Relaxed structures from a DFT study of Cd on Al's site at the threading mixed (a+c) dislocation in AlN (P63mc)

They can include metastable forms and reference structures, such as a clean host or a free molecule. Learned potentials proposed many of the starting structures, and made any amorphous part.

The defect in the dipole's cell (Al335CdN336, charge +1), relaxed in r2SCAN:
672
Lattice="18.421 -18.8895 1.8583 18.7425 18.8895 -2.6399 0 0 9.9566" pbc="T T T"
N 13.511 11.842 -1.654
N 22.893 11.659 -1.541
Al 27.481 7.244 -1.422
N 19.83 11.7 -1.405
N 16.698 11.753 -1.43
Al 25.934 9.86 -1.276
N 21.566 14.377 -1.26
N 18.486 14.419 -1.196
N 15.329 14.514 -1.231
Al 26.063 4.587 -1.064
Al 24.43 7.213 -1.09
Al 13.488 9.946 -1.132
Al 15.11 7.205 -0.989
Al 22.873 9.875 -0.999
Al 24.462 12.523 -1.017
Al 23.032 4.524 -0.857
Al 18.258 7.215 -0.878
Al 21.365 7.204 -0.913
Al 16.653 9.921 -0.916
Al 19.787 9.895 -0.878
Al 15.139 12.658 -0.857
N 20.4 17.098 -0.943
N 17.321 17.158 -0.905
Al 27.896 2.044 -0.795
Al 16.835 4.515 -0.798
Al 19.956 4.519 -0.776
Al 18.305 12.597 -0.755
Al 21.409 12.57 -0.806
Al 31.422 1.267 -0.659
Al 24.841 1.861 -0.703
Al 29.597 -0.456 -0.552
Al 34.514 1.008 -0.608
Al 18.68 1.819 -0.589
Al 21.766 1.821 -0.622
Al 16.999 15.341 -0.521
Al 20.089 15.286 -0.541
Al 26.627 -0.764 -0.441
N 31.873 4.686 -0.317
Al 28.482 -3.324 -0.166
Al 18.924 18.015 -0.233
Al 9.446 0.448 -0.065
Al 33.416 3.72 -0.09
N 7.097 4.407 -0.008
Al 6.559 0.776 0.065
Al 3.505 0.868 0.081
Al 13.179 -3.682 0.227
N 28.97 4.659 0.307
N 8.833 7.085 0.306
Al 5.433 3.533 0.397
N 10.378 4.262 0.485
N 27.431 7.258 0.457
N 10.402 9.888 0.46
N 8.718 -4.666 0.629
N 30.068 -4.088 0.618
Al 8.624 3.425 0.608
N 25.893 9.886 0.608
Al 11.765 -6.37 0.7
Al 30.294 -6.167 0.654
Al 30.545 3.92 0.71
Al 7.192 6.195 0.705
N 11.966 7.107 0.664
N 7.17 -7.273 0.787
N 26.05 4.562 0.817
N 24.41 7.214 0.796
N 13.525 9.928 0.784
Al 29.01 6.418 0.871
N 15.129 7.189 0.924
N 22.848 9.89 0.893
N 24.41 12.563 0.87
Al 10.253 -9.016 0.966
Al 10.272 -3.871 0.99
N 32.674 -1.539 0.994
N 13.681 4.408 0.967
N 23.045 4.507 1.036
Al 10.363 6.112 1.05
N 18.269 7.209 1.025
N 21.364 7.201 0.983
Al 27.467 9.015 1.031
N 16.664 9.926 0.992
N 19.778 9.905 1.021
N 15.161 12.671 1.048
N 27.953 1.961 1.09
N 16.857 4.494 1.109
N 19.976 4.505 1.124
N 18.289 12.62 1.147
N 21.373 12.598 1.09
Al 8.743 -6.413 1.197
N 5.824 -4.576 1.172
N 31.455 1.389 1.238
N 24.882 1.82 1.198
Al 11.939 8.953 1.213
Al 32.345 -3.324 1.28
N 29.594 -0.504 1.31
N 34.518 1.049 1.297
N 12.505 1.609 1.329
N 15.61 1.761 1.31
N 18.706 1.8 1.313
N 21.797 1.8 1.279
Al 25.977 6.351 1.294
Al 27.616 3.752 1.369
Al 13.559 6.25 1.427
Al 24.407 8.988 1.366
Al 13.542 11.737 1.413
N 20.031 15.322 1.357
N 16.936 15.36 1.377
N 7.798 -1.97 1.503
N 20.529 -0.909 1.512
N 23.617 -0.905 1.48
N 26.691 -0.849 1.451
Al 12.163 3.435 1.543
Al 22.926 6.306 1.536
Al 15.081 9.01 1.483
Al 22.913 11.652 1.548
N 4.732 -1.837 1.619
N 11.325 -1.332 1.632
N 14.357 -0.996 1.629
N 17.443 -0.919 1.557
Al 24.614 3.634 1.62
Al 16.717 6.31 1.604
Al 19.839 6.31 1.634
Al 18.224 9.01 1.599
Al 21.333 8.989 1.559
Al 16.702 11.719 1.644
N 22.326 -14.39 1.719
N 19.211 -14.336 1.735
Al 7.386 -3.75 1.73
N 19.244 -3.614 1.737
N 22.348 -3.619 1.705
N 25.504 -3.6 1.744
Al 34.303 -0.77 1.675
Al 15.324 3.58 1.717
Al 21.549 3.61 1.739
Al 19.835 11.683 1.675
N 18.866 18.053 1.665
N 28.899 -3.566 1.824
Al 31.337 -0.472 1.78
N 9.417 0.48 1.796
Al 26.49 1.005 1.842
Al 18.452 3.612 1.77
N 33.387 3.795 1.78
Al 15.313 14.448 1.795
Al 21.556 14.355 1.823
N 16.155 -14.265 1.888
N 20.932 -11.687 1.871
N 24.078 -11.743 1.931
N 19.429 -8.991 1.95
N 22.547 -9.022 1.924
N 17.842 -6.308 1.949
N 20.938 -6.317 1.859
N 24.066 -6.326 1.887
N 16.175 -3.634 1.853
Al 23.377 0.917 1.909
Al 29.614 1.458 1.91
Al 18.472 14.388 1.872
Al 18.854 -17.973 1.975
N 17.835 -11.643 1.969
N 25.689 -9.04 2.047
Al 4.402 -3.645 1.995
N 6.565 0.816 1.954
Al 14.131 0.832 2.007
N 3.519 0.895 1.979
Al 17.2 0.897 1.982
Al 20.284 0.906 1.957
Al 33.057 2.016 2.047
N 16.341 -8.979 2.122
N 27.22 -6.302 2.051
N 13.153 -3.759 2.094
Al 25.201 -1.764 2.148
Al 28.349 -1.582 2.09
Al 20.378 17.073 2.133
Al 20.736 -15.295 2.226
N 14.767 -11.604 2.238
N 14.777 -6.341 2.175
Al 19.018 -1.802 2.192
Al 22.103 -1.8 2.155
Al 11.177 0.519 2.179
Al 17.304 17.124 2.168
Al 17.669 -15.247 2.307
Al 15.95 -1.825 2.274
Al 9.494 -1.495 2.338
Al 6.351 -1.02 2.289
N 5.454 3.568 2.304
Al 22.472 -12.621 2.427
N 13.265 -8.971 2.438
Al 17.739 -4.506 2.44
Al 20.81 -4.508 2.356
Al 23.926 -4.505 2.363
Al 12.905 -1.969 2.391
Al 3.255 -0.925 2.357
Al 19.374 -12.578 2.453
Al 20.979 -9.904 2.505
Al 24.097 -9.941 2.55
Al 19.401 -7.199 2.512
Al 22.499 -7.216 2.477
N 30.414 -6.21 2.543
Al 27.092 -4.494 2.461
N 8.64 3.433 2.5
N 30.403 3.693 2.476
Al 16.318 -12.529 2.638
Al 17.898 -9.876 2.612
Al 25.632 -7.218 2.579
N 11.714 -6.34 2.579
Al 14.719 -4.551 2.644
N 7.218 6.214 2.613
N 11.723 -11.593 2.654
Al 16.343 -7.201 2.682
Al 8.198 1.589 2.658
Al 5.118 1.739 2.669
Al 2.04 1.803 2.679
Al 27.237 -9.972 2.75
N 10.202 -8.993 2.847
N 10.145 -3.656 2.762
Al 31.954 4.607 2.797
N 28.955 6.365 2.751
N 8.837 8.906 2.807
Al 14.838 -9.85 2.87
Al 28.788 -7.18 2.888
N 27.422 8.985 2.913
Al 13.296 -12.47 3.026
Al 13.295 -7.205 3.001
N 10.418 6.116 2.973
N 8.687 -6.36 3.076
Al 11.704 -4.551 3.094
N 32.21 -3.442 3.121
Al 7.099 4.365 3.055
N 11.972 8.95 3.131
Al 30.535 -4.404 3.161
N 27.522 3.667 3.236
N 25.927 6.313 3.18
Al 11.786 -9.847 3.254
N 13.587 6.239 3.337
N 24.37 8.969 3.255
N 13.557 11.776 3.31
Al 10.262 -7.245 3.442
N 12.145 3.445 3.436
Al 29.08 4.626 3.425
N 22.888 6.281 3.43
Al 8.8 7.066 3.368
N 15.097 9.016 3.393
N 22.895 11.657 3.437
N 24.551 3.59 3.511
N 16.713 6.299 3.509
N 19.815 6.295 3.534
N 18.22 9.014 3.502
N 21.313 8.983 3.454
Al 10.357 9.863 3.535
N 7.284 -3.663 3.596
N 34.239 -0.766 3.561
N 15.303 3.56 3.624
N 21.503 3.579 3.637
Al 10.42 4.286 3.57
Al 27.481 7.242 3.556
N 16.707 11.75 3.553
N 19.835 11.697 3.574
Al 8.838 -4.624 3.747
N 31.308 -0.547 3.651
N 26.435 0.946 3.74
N 18.419 3.587 3.673
Al 11.949 7.112 3.726
Al 25.935 9.859 3.702
N 21.573 14.375 3.717
N 15.368 14.519 3.72
N 23.327 0.877 3.809
N 29.541 1.307 3.79
N 18.506 14.415 3.775
N 18.864 -17.946 3.875
Al 7.219 -7.255 3.885
N 4.33 -3.598 3.886
N 14.104 0.797 3.902
N 17.164 0.863 3.881
N 20.241 0.872 3.858
N 33.029 2.049 3.927
Al 26.063 4.583 3.914
Al 24.431 7.212 3.888
Al 13.501 9.929 3.865
N 25.15 -1.806 4.041
N 28.254 -1.738 3.966
Al 32.646 -1.663 4.05
Al 13.658 4.448 4.029
Al 15.113 7.198 3.992
Al 22.874 9.874 3.979
Al 24.463 12.523 3.961
N 20.402 17.099 4.034
N 20.749 -15.27 4.128
N 18.975 -1.837 4.091
N 22.058 -1.835 4.054
N 11.157 0.551 4.054
Al 23.033 4.522 4.121
Al 18.26 7.213 4.1
Al 21.366 7.202 4.065
Al 16.656 9.917 4.063
Al 19.789 9.893 4.1
Al 15.14 12.651 4.116
N 17.325 17.159 4.075
N 17.67 -15.219 4.201
N 15.907 -1.865 4.17
N 9.435 -1.387 4.241
N 6.29 -0.964 4.191
Al 27.896 2.028 4.187
Al 16.836 4.513 4.18
Al 19.957 4.518 4.202
Al 18.312 12.595 4.223
Al 21.412 12.569 4.172
N 19.37 -12.56 4.348
N 22.482 -12.599 4.329
Al 5.84 -4.598 4.27
N 17.693 -4.536 4.333
N 20.772 -4.533 4.254
N 23.887 -4.529 4.262
N 27.042 -4.471 4.347
N 12.883 -2.025 4.269
N 3.194 -0.878 4.256
Al 31.411 1.236 4.328
Al 24.843 1.853 4.273
N 20.972 -9.898 4.404
N 19.374 -7.21 4.408
N 22.487 -7.225 4.379
Al 29.576 -0.518 4.424
Al 34.5 0.993 4.362
Al 12.506 1.674 4.4
Al 15.592 1.791 4.385
Al 18.68 1.819 4.389
Al 21.766 1.82 4.355
Al 20.102 15.285 4.437
N 16.298 -12.507 4.524
N 17.875 -9.871 4.504
N 24.107 -9.934 4.456
N 25.638 -7.223 4.489
N 14.656 -4.588 4.528
Al 26.642 -0.806 4.514
N 8.146 1.654 4.548
Al 17.044 15.337 4.46
Al 17.389 -17.026 4.599
N 16.298 -7.217 4.571
Al 7.746 -2.045 4.603
Al 17.421 -0.895 4.635
Al 20.497 -0.889 4.589
Al 23.574 -0.877 4.56
N 1.99 1.844 4.578
N 5.074 1.787 4.568
Al 4.704 -1.868 4.697
Al 11.296 -1.213 4.728
Al 14.341 -0.954 4.706
N 31.871 4.684 4.659
Al 18.931 18.018 4.747
Al 19.249 -14.368 4.818
Al 22.347 -14.42 4.793
N 14.796 -9.861 4.756
N 28.781 -7.21 4.781
Al 19.221 -3.597 4.816
Al 22.302 -3.601 4.778
Al 25.405 -3.572 4.802
N 13.244 -12.503 4.904
Al 20.945 -11.701 4.95
N 13.237 -7.234 4.884
Al 20.922 -6.307 4.936
N 30.148 -4.422 4.943
Al 16.17 -3.608 4.939
Al 9.445 0.448 4.913
Al 33.413 3.713 4.885
Al 16.215 -14.301 4.982
Al 24.071 -11.758 5
Al 19.437 -8.99 5.032
Al 22.536 -9.023 4.999
Al 17.843 -6.296 5.033
Al 24.03 -6.315 4.961
N 11.619 -4.632 4.963
Al 28.527 -3.48 4.978
Al 6.558 0.776 5.044
N 7.096 4.406 4.97
Al 17.869 -11.656 5.056
N 11.738 -9.875 5.135
Al 25.664 -9.046 5.114
Al 27.168 -6.274 5.13
Al 3.502 0.867 5.059
Al 16.366 -8.977 5.211
Al 13.178 -3.683 5.205
Al 14.819 -11.627 5.331
N 10.203 -7.277 5.321
Al 14.797 -6.32 5.269
N 28.969 4.662 5.285
N 8.83 7.082 5.286
Al 5.432 3.533 5.376
N 27.431 7.26 5.435
N 10.382 9.877 5.45
Al 13.308 -8.981 5.533
Al 30.308 -6.226 5.521
N 10.379 4.262 5.464
N 8.72 -4.666 5.606
Al 8.623 3.425 5.587
N 11.966 7.108 5.643
N 25.893 9.886 5.586
Al 11.765 -6.37 5.678
Al 30.544 3.924 5.689
Al 7.19 6.194 5.684
Al 11.783 -11.619 5.753
N 7.171 -7.274 5.765
N 26.047 4.567 5.794
Al 29.01 6.42 5.849
N 24.409 7.216 5.774
N 13.528 9.931 5.78
N 24.41 12.563 5.848
Al 10.253 -9.017 5.945
N 13.681 4.408 5.946
N 15.129 7.19 5.905
N 22.847 9.891 5.871
Al 10.273 -3.871 5.968
N 32.682 -1.528 5.959
N 23.04 4.512 6.013
Al 10.362 6.113 6.028
N 18.268 7.211 6.004
N 21.362 7.203 5.961
Al 27.467 9.016 6.009
N 16.663 9.928 5.97
N 19.778 9.906 5.999
N 15.148 12.688 6.025
N 5.827 -4.576 6.149
N 27.943 1.969 6.068
N 16.857 4.495 6.088
N 19.973 4.507 6.102
N 18.287 12.622 6.126
N 21.372 12.598 6.068
Al 8.744 -6.413 6.175
N 31.445 1.374 6.22
N 24.862 1.837 6.171
Al 11.935 8.96 6.188
N 29.552 -0.525 6.295
N 34.519 1.058 6.266
N 12.505 1.609 6.308
N 15.609 1.762 6.288
N 18.703 1.801 6.291
N 21.788 1.804 6.256
Al 27.615 3.759 6.344
Al 25.976 6.355 6.272
Al 24.406 8.989 6.345
N 20.037 15.322 6.336
Al 32.576 -3.276 6.406
N 26.621 -0.793 6.405
Al 13.558 6.252 6.405
Al 13.492 11.78 6.373
N 16.959 15.361 6.36
N 17.336 -16.992 6.494
N 7.799 -1.97 6.481
N 17.438 -0.919 6.535
N 20.517 -0.907 6.489
N 23.588 -0.895 6.458
Al 12.162 3.435 6.521
Al 22.924 6.31 6.514
Al 15.078 9.016 6.46
Al 21.332 8.99 6.537
Al 22.912 11.653 6.526
N 4.734 -1.836 6.597
N 11.324 -1.332 6.61
N 14.355 -0.996 6.608
Al 24.607 3.643 6.597
Al 16.716 6.312 6.582
Al 19.838 6.312 6.612
Al 18.222 9.012 6.577
Al 16.692 11.723 6.615
N 18.877 18.056 6.643
N 22.324 -14.391 6.697
N 19.209 -14.338 6.713
Al 7.388 -3.75 6.708
N 19.233 -3.614 6.716
N 22.313 -3.618 6.681
N 25.392 -3.591 6.707
Al 34.316 -0.751 6.654
Al 15.323 3.58 6.695
Al 18.451 3.613 6.748
Al 21.546 3.613 6.717
Al 19.833 11.683 6.653
N 20.93 -11.689 6.85
N 20.931 -6.319 6.838
N 16.17 -3.634 6.832
N 28.34 -3.345 6.817
Al 31.311 -0.487 6.757
N 9.417 0.481 6.775
Al 26.462 1.029 6.811
N 33.385 3.794 6.754
Al 15.344 14.447 6.828
Al 21.56 14.354 6.803
N 16.153 -14.268 6.866
N 24.077 -11.744 6.909
N 17.834 -11.645 6.947
N 19.426 -8.993 6.928
N 22.543 -9.025 6.903
N 17.838 -6.309 6.928
N 24.047 -6.326 6.868
N 6.566 0.817 6.933
Al 20.279 0.907 6.935
Al 23.367 0.924 6.886
Al 29.599 1.442 6.875
Al 18.483 14.387 6.859
Al 18.849 -17.975 6.952
N 25.685 -9.039 7.025
N 27.188 -6.262 7.042
Al 4.407 -3.645 6.973
Al 14.13 0.832 6.985
N 3.519 0.896 6.957
Al 17.198 0.897 6.96
Al 33.053 2.014 7.022
N 16.34 -8.98 7.1
N 13.152 -3.759 7.072
Al 22.086 -1.799 7.132
Al 25.166 -1.755 7.109
Al 28.215 -1.542 7.081
Al 17.316 17.131 7.148
Al 20.384 17.074 7.113
Al 20.734 -15.296 7.204
N 14.767 -11.605 7.216
N 14.776 -6.341 7.153
Al 19.011 -1.803 7.171
Al 11.177 0.52 7.158
Al 17.666 -15.252 7.284
Al 20.793 -4.51 7.335
Al 23.88 -4.503 7.338
Al 15.947 -1.825 7.252
Al 9.494 -1.495 7.317
Al 6.353 -1.019 7.267
Al 3.257 -0.924 7.335
N 5.454 3.57 7.283
Al 19.372 -12.58 7.431
Al 22.47 -12.622 7.405
N 13.265 -8.971 7.416
N 30.381 -6.321 7.418
Al 17.732 -4.507 7.419
Al 26.978 -4.42 7.433
Al 12.903 -1.969 7.369
Al 20.976 -9.906 7.484
Al 24.094 -9.94 7.527
Al 19.397 -7.202 7.491
Al 22.491 -7.22 7.455
Al 25.623 -7.211 7.55
N 8.64 3.435 7.479
N 30.41 3.707 7.453
Al 16.317 -12.531 7.616
N 11.723 -11.593 7.632
Al 17.897 -9.878 7.59
N 11.713 -6.34 7.557
Al 14.716 -4.552 7.623
Cd 30.243 -4.126 7.631
Al 8.198 1.59 7.636
Al 5.118 1.741 7.647
N 7.22 6.219 7.593
Al 27.228 -9.974 7.733
Al 16.341 -7.202 7.661
N 10.144 -3.657 7.74
Al 2.041 1.804 7.658
N 28.955 6.37 7.729
Al 14.837 -9.85 7.848
N 10.202 -8.993 7.825
Al 28.777 -7.166 7.836
Al 31.959 4.611 7.775
N 27.421 8.986 7.892
Al 13.296 -12.471 8.004
Al 13.294 -7.205 7.979
Al 7.1 4.368 8.034
N 10.418 6.121 7.95
N 8.687 -6.359 8.054
Al 11.703 -4.551 8.073
N 11.968 8.961 8.105
Al 11.786 -9.847 8.233
N 32.344 -3.325 8.22
N 27.522 3.678 8.211
N 25.926 6.317 8.159
N 24.369 8.971 8.233
N 13.585 6.244 8.315
Al 8.803 7.074 8.347
Al 10.262 -7.245 8.42
N 12.144 3.448 8.413
Al 29.083 4.63 8.402
N 22.887 6.283 8.408
N 15.089 9.031 8.371
N 21.311 8.985 8.433
N 34.269 -0.731 8.54
N 24.55 3.596 8.49
Al 10.419 4.288 8.547
N 16.71 6.304 8.488
N 19.814 6.296 8.513
N 18.217 9.016 8.48
Al 10.367 9.891 8.504
N 7.285 -3.663 8.574
N 31.321 -0.514 8.625
N 15.302 3.561 8.602
N 21.502 3.58 8.616
Al 8.838 -4.624 8.725
N 26.431 0.968 8.719
N 18.418 3.588 8.652
Al 11.947 7.119 8.702
N 20.241 0.873 8.837
N 23.328 0.882 8.789
N 29.549 1.344 8.762
N 18.864 -17.945 8.853
Al 7.219 -7.255 8.864
N 4.332 -3.598 8.864
N 14.104 0.798 8.88
N 17.164 0.863 8.86
N 33.043 2.062 8.904
N 22.061 -1.833 9.034
N 25.16 -1.793 9.021
N 28.242 -1.615 8.995
N 11.157 0.551 9.032
Al 13.657 4.45 9.006
N 20.749 -15.269 9.106
N 15.908 -1.864 9.148
N 18.976 -1.837 9.07
Al 32.681 -1.598 9.051
N 17.67 -15.217 9.178
Al 5.841 -4.598 9.248
N 20.775 -4.531 9.235
N 12.884 -2.024 9.248
N 9.435 -1.387 9.219
N 6.292 -0.964 9.169
N 3.198 -0.878 9.235
N 19.37 -12.559 9.327
N 22.483 -12.597 9.307
N 17.694 -4.536 9.313
N 23.896 -4.522 9.25
N 20.973 -9.896 9.383
N 24.109 -9.93 9.435
N 19.375 -7.21 9.386
N 22.49 -7.223 9.359
N 27.06 -4.437 9.367
Al 12.506 1.675 9.378
Al 15.592 1.792 9.363
N 16.298 -12.507 9.502
N 17.875 -9.871 9.482
N 16.298 -7.216 9.549
N 25.645 -7.213 9.465
N 14.656 -4.588 9.507
Al 23.576 -0.874 9.536
N 8.147 1.655 9.527
N 5.076 1.788 9.546
Al 17.39 -17.022 9.576
N 27.262 -9.967 9.649
Al 7.747 -2.045 9.581
Al 17.422 -0.895 9.614
Al 20.499 -0.889 9.568
N 1.994 1.846 9.556
N 14.797 -9.859 9.734
Al 4.707 -1.868 9.676
Al 11.297 -1.213 9.707
Al 14.342 -0.953 9.684
Al 19.25 -14.367 9.796
Al 22.347 -14.419 9.772
N 28.816 -7.139 9.766
Al 19.223 -3.597 9.796
Al 22.305 -3.599 9.759
Al 25.405 -3.554 9.794
N 13.246 -12.499 9.882
Al 20.945 -11.7 9.928
N 13.237 -7.234 9.863
Al 20.924 -6.307 9.915
Al 24.034 -6.313 9.939
N 11.618 -4.631 9.941
Al 16.171 -3.608 9.918
Al 16.214 -14.301 9.958
Al 24.071 -11.755 9.978
Al 17.869 -11.656 10.034
Al 19.437 -8.99 10.01
Al 22.537 -9.022 9.978
Al 17.844 -6.296 10.012
N 11.738 -9.874 10.114
Al 25.665 -9.039 10.094
Al 27.171 -6.266 10.099
Al 16.367 -8.976 10.189
Al 14.797 -6.32 10.248
Al 14.821 -11.625 10.31
N 10.203 -7.277 10.299
Al 13.309 -8.981 10.511
Al 11.784 -11.617 10.731
N 17.346 -16.984 11.473
